Relaxed structures from a DFT study of the aqueous equilibrium [Mg(C2O4)(H2O)4] ⇌ [Mg(C2O4)(OH)(H2O)3]⁻ + H⁺; ligand, in any protonation state: oxalate

They can include metastable forms and fragments. Learned potentials proposed many of the starting structures.

A dissolved species (2 C, 7 H, 1 Mg and 8 O atoms, charge -1, singlet), relaxed in B3LYP-D4 in a continuum of water:
18
pbc="F F F"
Mg 0.255 -0.228 0.218
O 1.069 1.662 -0.012
C 0.302 2.532 -0.532
O 0.586 3.719 -0.766
C -1.137 2.004 -0.895
O -1.331 0.773 -0.632
O -1.963 2.785 -1.395
O -0.449 0.214 2.169
O 1.931 -1.152 0.753
O 1.196 -0.829 -1.732
O -0.939 -1.986 0.164
H 1.881 -1.97 1.263
H -0.311 -0.449 2.863
H -1.774 -1.944 -0.329
H 1.792 -1.253 -1.062
H -0.513 -2.809 -0.123
H 0.779 -1.561 -2.212
H -1.374 0.493 2.26

A dissolved species (2 C, 5 H, 1 Mg and 7 O atoms, charge -1, singlet), relaxed in B3LYP-D4 in a continuum of water:
15
pbc="F F F"
Mg 0.084 0.483 -0.387
O 0.335 -1.042 0.992
C -0.642 -1.849 1.111
O -0.7 -2.828 1.871
C -1.865 -1.523 0.176
O -1.693 -0.507 -0.576
O -2.876 -2.238 0.22
O -0.192 1.865 -1.727
O 1.89 -0.127 -1.187
O 0.381 1.803 1.172
H 2.546 -0.628 -0.678
H 0.557 2.745 1.028
H -1.037 1.869 -2.193
H 0.826 1.562 1.999
H 2.386 0.416 -1.819

A dissolved species (2 C, 9 H, 1 Mg and 9 O atoms, charge -1, singlet), relaxed in B3LYP-D4 in a continuum of water:
21
pbc="F F F"
Mg 0.225 -0.411 0.617
O 0.416 0.516 -1.216
C -0.218 1.565 -1.559
O -0.023 2.708 -1.092
C -1.376 1.36 -2.562
O -1.309 1.92 -3.678
O -2.321 0.629 -2.138
O 2.399 -0.446 1.051
O 0.319 -1.372 2.352
O -1.854 -0.36 0.309
O 0.154 1.557 1.447
O 0.408 -2.245 -0.438
H 2.947 -1.086 0.571
H 0.231 2.209 0.715
H -2.108 -0.042 -0.607
H -0.057 -0.953 3.137
H 0.821 -2.23 -1.316
H -2.353 -1.176 0.462
H 2.046 -0.929 1.839
H 0.848 1.787 2.084
H 0.806 -3 0.024

A dissolved species (2 C, 3 H, 1 Mg and 6 O atoms, charge -1, singlet), relaxed in B3LYP-D4 in a continuum of water:
12
pbc="F F F"
Mg 0.231 -0.462 -0.683
O -1.497 -0.238 0.297
C -1.664 0.93 0.795
O -2.648 1.312 1.438
C -0.473 1.932 0.535
O 0.489 1.449 -0.158
O -0.535 3.078 0.995
O 0.325 -0.957 -2.507
O 1.387 -1.629 0.486
H 0.672 -1.821 -2.761
H 2.12 -2.171 0.153
H 1.593 -1.422 1.411

A dissolved species with 12 outer waters (2 C, 31 H, 1 Mg and 20 O atoms, charge -1, singlet), relaxed in B3LYP-D4 in a continuum of water:
54
pbc="F F F"
Mg 0.487 -0.529 -0.116
O 1.786 1.114 -0.091
C 1.256 2.265 -0.167
O 1.864 3.35 -0.148
C -0.306 2.257 -0.3
O -0.825 1.1 -0.281
O -0.911 3.337 -0.412
O 0.359 -0.359 2.013
O 1.807 -2.057 0.015
O 0.559 -0.58 -2.244
O -1.214 -1.831 -0.115
H 1.459 -2.73 0.617
H 1.241 -0.381 2.471
H -2.038 -1.365 -0.385
H 1.001 -1.398 -2.552
H -1.12 -2.597 -0.741
H -0.316 -0.565 -2.707
H -0.174 -1.091 2.401
O -5.273 1.503 -0.407
H -4.699 2.301 -0.278
H -5.646 1.317 0.468
O -1.907 -0.552 -3.451
H -2.471 -0.396 -2.653
H -2.127 -1.45 -3.742
O 1.699 -3.106 -2.32
H 2.506 -3.56 -2.602
H 1.853 -2.76 -1.367
O -3.104 -0.053 -1.057
H -2.389 0.561 -0.757
H -3.951 0.399 -0.827
O -3.604 3.644 -0.117
H -2.636 3.476 -0.254
H -3.819 4.372 -0.719
O -1.366 -2.444 2.566
H -1.41 -2.388 1.582
H -0.929 -3.289 2.752
O 4.084 -1.576 1.125
H 3.206 -1.807 0.649
H 4.583 -2.402 1.205
O -0.876 -3.849 -1.891
H -0.936 -4.734 -1.502
H 0.08 -3.728 -2.116
O 1.009 5.968 -0.23
H 1.243 5.01 -0.207
H 1.86 6.427 -0.163
O 2.805 -0.351 3.185
H 3.361 -0.843 2.526
H 2.838 -0.884 3.993
O -0.703 2.069 2.884
H -0.572 2.052 3.843
H -0.341 1.208 2.572
O 4.552 0.877 -0.111
H 3.586 1.063 -0.133
H 4.582 -0.014 0.298

A dissolved species with 12 outer waters (2 C, 29 H, 1 Mg and 19 O atoms, charge -1, singlet), relaxed in B3LYP-D4 in a continuum of water:
51
pbc="F F F"
Mg 0.23 0.489 0.029
O 0.101 -1.211 1.251
C -0.901 -1.96 1.043
O -1.068 -3.106 1.501
C -1.981 -1.338 0.099
O -1.609 -0.259 -0.471
O -3.075 -1.903 -0.032
O 0.213 2.036 -1.222
O 1.938 -0.332 -0.776
O 0.596 1.635 1.677
H 1.895 -1.3 -1.024
H 0.61 2.591 1.444
H -0.576 2.269 -1.74
H 1.394 1.468 2.247
H 2.209 0.177 -1.582
O 2.822 1.16 3.127
H 3.305 1.985 3.284
H 3.348 0.674 2.447
O 1.453 -4.341 0.964
H 1.95 -3.718 1.546
H 0.523 -4.11 1.168
O -2.958 -5.046 0.939
H -2.542 -5.82 1.346
H -2.324 -4.31 1.105
O -2.193 3.262 -2.593
H -2.317 3.733 -1.74
H -2.688 2.415 -2.513
O 2.209 1.452 -2.788
H 1.426 1.799 -2.242
H 2.92 2.099 -2.669
O 2.338 -2.233 2.536
H 1.511 -1.836 2.174
H 3.043 -1.698 2.117
O -3.217 0.71 -2.483
H -4.084 0.36 -2.187
H -2.603 0.366 -1.792
O 0.336 4.035 0.382
H 1.062 4.642 0.176
H 0.351 3.302 -0.339
O -5.273 -0.766 -1.254
H -5.774 -0.313 -0.559
H -4.502 -1.172 -0.788
O 3.92 -0.362 1.14
H 3.29 -0.305 0.381
H 4.81 -0.351 0.76
O 1.741 -2.93 -1.373
H 2.507 -3.291 -1.843
H 1.66 -3.478 -0.549
O -2.286 4.66 -0.139
H -2.414 5.61 -0.276
H -1.329 4.559 0.092

A dissolved species (2 C, 8 H, 1 Mg and 8 O atoms, singlet), relaxed in B3LYP-D4 in a continuum of water:
19
pbc="F F F"
Mg 0.064 -0.004 0.273
O 0.63 0.795 -1.53
C 0.091 0.262 -2.553
O 0.282 0.585 -3.736
C -0.905 -0.917 -2.231
O -1.033 -1.18 -0.991
O -1.481 -1.495 -3.165
O 1.309 1.32 1.293
O -1.576 1.31 0.516
O 1.646 -1.399 0.266
O -0.597 -0.905 2.037
H 1.584 2.139 0.851
H 1.11 1.57 2.209
H -2.247 1.291 -0.186
H -1.39 2.25 0.666
H 1.441 -2.313 0.011
H 2.241 -1.469 1.028
H 0.014 -1.411 2.596
H -1.185 -0.43 2.646

A dissolved species (2 C, 10 H, 1 Mg and 9 O atoms, singlet), relaxed in B3LYP-D4 in a continuum of water:
22
pbc="F F F"
Mg 0.469 0.043 0.315
O -1.483 0.394 0.743
C -2.589 0.365 0.108
O -3.694 0.702 0.574
C -2.516 -0.138 -1.347
O -2.614 -1.382 -1.522
O -2.298 0.726 -2.238
O 0.967 1.812 1.326
O 2.508 -0.216 -0.096
O 0.009 -1.789 -0.602
O 0.748 -1.011 2.114
O 0.39 1.081 -1.522
H 1.393 -0.702 2.77
H 0.737 1.986 -1.528
H 2.811 -0.161 -1.016
H 0.595 -2.108 -1.306
H 0.326 2.17 1.961
H 2.985 -0.964 0.295
H 1.835 1.905 1.749
H 0.838 -1.977 2.093
H -0.904 -1.87 -0.959
H -0.512 1.135 -1.913

A dissolved species (2 C, 6 H, 1 Mg and 7 O atoms, singlet), relaxed in B3LYP-D4 in a continuum of water:
16
pbc="F F F"
Mg 0.011 0.129 -0.298
O -1.032 -1.404 0.473
C -1.001 -1.499 1.749
O -1.561 -2.368 2.428
C -0.156 -0.378 2.464
O -0.063 -0.38 3.698
O 0.377 0.466 1.666
O -0.647 2.024 -0.591
O -0.606 -0.369 -2.191
O 1.972 -0.128 -0.744
H -0.861 2.412 -1.453
H -0.425 2.761 0
H -0.223 0.023 -2.993
H -0.816 -1.289 -2.416
H 2.34 -0.146 -1.641
H 2.691 0.145 -0.152

A dissolved species (2 C, 8 H, 1 Mg and 8 O atoms, singlet), relaxed in B3LYP-D4 in a continuum of water:
19
pbc="F F F"
Mg 0.212 0.07 0.077
O -1.793 0.454 -0.063
C -2.517 -0.533 -0.421
O -3.748 -0.523 -0.566
C -1.72 -1.866 -0.692
O -0.462 -1.776 -0.516
O -2.341 -2.881 -1.045
O 2.171 -0.638 0.17
O 0.524 0.702 -1.913
O 0.76 1.996 0.675
O 0.014 -0.397 2.126
H 2.912 -0.015 0.108
H 2.416 -1.391 -0.392
H 1.352 1.139 -2.167
H -0.181 1.221 -2.332
H 1.14 2.165 1.551
H 1.203 2.609 0.068
H 0.78 -0.34 2.719
H -0.723 0.003 2.615

A dissolved species (2 C, 8 H, 1 Mg and 8 O atoms, singlet), relaxed in B3LYP-D4 in a continuum of water:
19
pbc="F F F"
Mg 0.212 0.067 0.076
O -1.795 0.445 -0.059
C -2.515 -0.543 -0.421
O -3.747 -0.537 -0.563
C -1.714 -1.871 -0.7
O -0.456 -1.779 -0.522
O -2.331 -2.886 -1.06
O 2.173 -0.636 0.161
O 0.521 0.706 -1.913
O 0.758 1.992 0.679
O 0.018 -0.407 2.123
H 2.91 -0.004 0.183
H 2.448 -1.335 -0.453
H 1.345 1.155 -2.158
H -0.187 1.214 -2.34
H 1.114 2.167 1.563
H 1.216 2.602 0.079
H 0.773 -0.314 2.725
H -0.742 -0.037 2.601

A dissolved species with 12 outer waters (2 C, 32 H, 1 Mg and 20 O atoms, singlet), relaxed in B3LYP-D4 in a continuum of water:
55
pbc="F F F"
Mg 0.775 -0.411 0.213
O -1.238 -0.082 -0.191
C -1.946 -1.115 -0.404
O -3.122 -1.129 -0.806
C -1.212 -2.473 -0.132
O 0.039 -2.365 0.064
O -1.876 -3.524 -0.121
O 2.708 -1.119 0.455
O 1.047 -0.326 -1.886
O 1.433 1.551 0.278
O 0.329 -0.387 2.244
H 3.401 -0.448 0.543
H 2.934 -1.834 1.106
H 1.925 -0.085 -2.216
H 0.407 0.257 -2.374
H 1.591 2.008 1.133
H 0.999 2.212 -0.313
H 0.967 -0.684 2.938
H -0.107 0.435 2.578
O 1.469 -4.588 0.733
H 0.746 -5.174 1.046
H 0.973 -3.79 0.422
O 3.129 -3.135 2.221
H 4.007 -3.542 2.277
H 2.537 -3.8 1.767
O -0.699 1.341 -3.125
H -1.669 1.172 -2.99
H -0.57 1.466 -4.093
O -0.821 2.017 2.96
H -1.242 2.249 2.099
H 0.049 2.465 2.94
O 0.043 3.225 -1.352
H -0.219 2.628 -2.103
H 0.379 4.043 -1.747
O -3.359 0.915 -2.69
H -3.357 0.203 -2.009
H -3.689 1.706 -2.206
O -0.328 1.657 -5.849
H -0.499 2.564 -6.147
H 0.586 1.48 -6.122
O 2.069 -1.411 4.082
H 2.771 -0.802 4.354
H 2.512 -2.07 3.497
O -4.173 3.051 -1.086
H -3.401 2.913 -0.482
H -4.038 3.931 -1.47
O -1.958 2.461 0.432
H -1.822 1.514 0.178
H -1.279 2.924 -0.106
O -1.028 -5.738 1.295
H -1.26 -6.529 0.785
H -1.351 -4.979 0.75
O 1.845 2.882 2.687
H 2.134 3.806 2.629
H 2.458 2.464 3.313

A dissolved species (2 C, 7 H, 1 Mg and 8 O atoms, charge -1, singlet), relaxed in B3LYP-D4 in a continuum of water:
18
pbc="F F F"
Mg 0.33 -0.127 -0.255
O -1.259 0.893 -1.096
C -2.124 1.341 -0.278
O -3.153 1.973 -0.569
C -1.811 1.038 1.236
O -0.746 0.369 1.433
O -2.588 1.455 2.11
O -0.728 -2.089 -0.525
O 1.463 1.67 -0.21
O 1.745 -1.051 1.019
O 1.177 -0.927 -1.867
H 2.211 -1.831 0.678
H -0.079 -2.08 -1.277
H 1.038 -0.502 -2.723
H 2.403 1.598 0.019
H -0.463 -2.827 0.045
H 1.463 -1.292 1.916
H 1.121 2.389 0.345

A dissolved species (2 C, 5 H, 1 Mg and 7 O atoms, charge -1, singlet), relaxed in B3LYP-D4 in a continuum of water:
15
pbc="F F F"
Mg 0.303 0.356 -0.364
O -1.664 0.083 0.071
C -2.065 -1.127 0.133
O -3.218 -1.502 0.389
C -0.947 -2.199 -0.15
O 0.202 -1.706 -0.391
O -1.24 -3.404 -0.121
O 0.012 2.397 0.041
O 1.554 0.239 1.274
O 1.133 0.751 -2.059
H -0.392 2.681 0.876
H 0.741 3.017 -0.12
H 2.062 -0.567 1.455
H 2.107 0.981 1.566
H 1.413 0.001 -2.6

A dissolved species (2 C, 9 H, 1 Mg and 9 O atoms, charge -1, singlet), relaxed in B3LYP-D4 in a continuum of water:
21
pbc="F F F"
Mg 0.371 0.25 0.585
O -1.665 -1.088 -1.761
C -1.82 -0.066 -2.502
O -2.513 -0.022 -3.534
C -1.069 1.261 -2.075
O -0.362 1.226 -1.023
O -1.221 2.262 -2.799
O 2.364 0.84 0.162
O 0.321 1.597 2.056
O 0.766 -1.416 -0.663
O -1.594 -0.524 0.893
O 1.03 -0.887 2.376
H -1.706 -1.303 1.459
H 3.01 0.174 -0.123
H -0.078 -1.451 -1.185
H 1.979 -1.061 2.475
H -0.542 1.91 2.355
H -1.828 -0.816 -0.023
H 2.818 1.374 0.832
H 0.859 -2.286 -0.247
H 0.88 0.024 2.743

A dissolved species (2 C, 3 H, 1 Mg and 6 O atoms, charge -1, singlet), relaxed in B3LYP-D4 in a continuum of water:
12
pbc="F F F"
Mg 0.688 0.516 -0.045
O 0.408 -1.44 -0.341
C -0.501 -1.954 0.401
O -0.862 -3.136 0.396
C -1.191 -0.938 1.393
O -0.755 0.263 1.315
O -2.076 -1.343 2.155
O 2.429 1.136 0.359
O -0.173 1.567 -1.538
H 2.718 2.012 0.076
H -1.024 1.318 -1.933
H 0.339 2 -2.239

A dissolved species with 12 outer waters (2 C, 31 H, 1 Mg and 20 O atoms, charge -1, singlet), relaxed in B3LYP-D4 in a continuum of water:
54
pbc="F F F"
Mg 0.404 -0.333 0.525
O -1.149 0.325 -0.693
C -2.068 1.023 -0.152
O -3.061 1.498 -0.718
C -1.855 1.287 1.38
O -0.802 0.78 1.871
O -2.698 1.968 1.999
O -0.674 -2.066 1.043
O 1.459 1.486 0.191
O 1.76 -0.822 2.083
O 1.426 -1.309 -0.93
H 2.386 -1.5 1.75
H -1.299 -2.371 0.341
H 1.952 -0.707 -1.475
H 1.923 1.529 -0.679
H -0.146 -2.865 1.284
H 2.305 -0.047 2.349
H 2.105 1.703 0.891
O -5.098 3.14 1.312
H -4.234 2.698 1.482
H -5.348 3.52 2.167
O -0.22 1.05 -3.157
H -0.306 0.269 -3.759
H -0.616 0.759 -2.299
O 0.048 -2.753 -2.521
H 0.633 -2.184 -1.882
H 0.52 -3.589 -2.649
O 0.457 1.752 4.077
H -0.049 1.354 3.322
H 0.497 1.052 4.747
O 2.367 1.363 -2.381
H 1.448 1.293 -2.751
H 2.754 2.151 -2.791
O 2.786 1.674 2.651
H 3.595 1.932 3.117
H 2.036 1.824 3.279
O 2.92 -2.806 0.538
H 2.408 -2.241 -0.147
H 3.783 -3.019 0.157
O -0.438 -1.22 -4.696
H 0.294 -1.307 -5.325
H -0.222 -1.848 -3.957
O -2.237 -2.876 -1.063
H -1.446 -2.915 -1.661
H -2.547 -3.791 -0.991
O 0.916 -4.232 1.664
H 1.725 -3.863 1.229
H 0.68 -5.014 1.143
O -2.002 3.188 4.406
H -1.099 2.823 4.499
H -2.311 2.758 3.576
O -1.558 3.309 -3.979
H -1.031 3.679 -4.702
H -1.073 2.491 -3.711

A dissolved species with 12 outer waters (2 C, 29 H, 1 Mg and 19 O atoms, charge -1, singlet), relaxed in B3LYP-D4 in a continuum of water:
51
pbc="F F F"
Mg 0.918 0.119 0.471
O -1.078 -0.241 0.244
C -1.427 -1.437 -0.03
O -2.583 -1.837 -0.218
C -0.22 -2.429 -0.117
O 0.916 -1.882 -0.051
O -0.432 -3.656 -0.221
O 0.381 2.034 1.191
O 1.915 -0.303 2.171
O 2.104 0.874 -0.904
H -0.493 2.352 0.864
H 1.066 2.684 0.912
H 2.346 -1.189 2.283
H 2.531 0.396 2.505
H 2.797 0.284 -1.232
O 3.341 1.907 2.934
H 2.549 2.231 3.417
H 3.29 2.363 2.065
O 1.791 -4.8 1.006
H 0.994 -4.465 0.53
H 1.465 -5.523 1.564
O 2.819 3.008 0.405
H 2.673 2.216 -0.208
H 3.149 3.735 -0.141
O -1.534 3.1 -2.347
H -0.733 2.556 -2.564
H -1.211 4.013 -2.301
O -4.346 0.249 -0.721
H -3.906 1.042 -0.365
H -3.748 -0.494 -0.462
O -1.053 -0.742 -3.389
H -0.468 0.033 -3.237
H -1.963 -0.37 -3.386
O 3.016 -2.768 2.432
H 2.548 -3.491 1.945
H 3.047 -3.064 3.354
O 0.782 2.483 3.937
H 0.498 2.333 3.008
H 0.531 3.398 4.131
O 0.575 1.483 -2.914
H 1.13 1.762 -3.657
H 1.211 1.262 -2.149
O -2.763 -5.138 -0.212
H -1.97 -4.553 -0.219
H -2.401 -6.036 -0.236
O -2.219 2.215 0.173
H -1.942 1.269 0.162
H -2.018 2.544 -0.737
O -3.646 0.354 -3.378
H -3.956 0.321 -2.438
H -4.274 -0.199 -3.867
